Computed values

cubic BN (boron nitride) (F-43m), Cu substitutional on B, charge +1, spin 3/2, about Td symmetry, nucleus: Cu with 4 N at 1.80 Å, part of the defect and with the most spin
functional: DD-PBE0 on HSE06 geometries
remark: transition-metal guests' couplings missed their lab check; much of the isotropic part may be the PAW potential's error; the orbital term is left out, and may be large
isotropic hyperfine coupling constant a_iso for ⁶³Cu: -228 MHz

the reaction Al(C2H5)2(acac)* → Al(C2H5)(acac)* + C2H5* on Al/Cu-terminated θ-CuAl2(101), acac: acetylacetonate
functional: harmonic transition-state theory on rev-vdW-DF2
remark: this method missed its lab check on barriers; the saddle has no imaginary mode on a rigid slab; the surface itself rearranges; the barrier may be too low, as DFT didn't follow the whole path; the barrier may be far too high, as the path may not begin at the reactant's lowest pose
log10 of the forward rate constant in s⁻¹ at 200 °C: 1.7
log10 of the forward rate constant in s⁻¹ at 300 °C: 3.5
log10 of the forward rate constant in s⁻¹ at 400 °C: 4.8
log10 of the reverse rate coefficient in s⁻¹ per surface site at 300 °C, for unit coverages of the reacting species: -1.8
log10 of the reaction probability per gas-surface collision at 300 °C: -6.2